Simulation summary

* Al₂Pt [Fm3̄m], unsupported 0.63-nm-thick nanosheet with (110) faces, made, number of atomic layers N = 3: RPBE on rescaled r²SCAN geometries (remark: this method missed its lab check on elements' work functions) work function 4.40 eV
* OH-covered SiO₂ (0001) surface (α-quartz model) with 9.7 silanediol-type hydroxyls per nm², counted as OH, etch step (*O)2Si(OH)2 + HF(g) + HF(g) → (*O)2SiF(OH) + HF(g) + H2O(g) (HF replacing OH, with a second HF as the proton's relay), A = 1.44 nm² per surface cell: RPBE//r²SCAN+rVV10 (remark: not checked against measurements) co-adsorption energy of both molecules before reaction (negative if bound) -0.60 eV